Q: What does r²SCAN+U give for orthorhombic NiPtO$_{4}$ (space group Cmmm) (at 300 K)?
A: The κ$_{L}$ along a in a single 100 nm grain is 13 W m⁻¹ K⁻¹, the intragrain lattice thermal conductivity along b for a grain size of 100 nm is 7.3 W m⁻¹ K⁻¹ and the κ$_{L}$ along c in a single 100 nm grain is 44 W m⁻¹ K⁻¹.

Q: What does r²SCAN+U give for monoclinic NaLiNi(PO$_{4}$)F (space group P2$_{1}$/c) (at 300 K)?
A: The κ$_{L}$ along a in a single 100 nm grain is 1.9 W m⁻¹ K⁻¹, the intragrain lattice thermal conductivity along b for a grain size of 100 nm is 2.1 W m⁻¹ K⁻¹ and the κ$_{L}$ along c in a single 100 nm grain is 2.3 W m⁻¹ K⁻¹.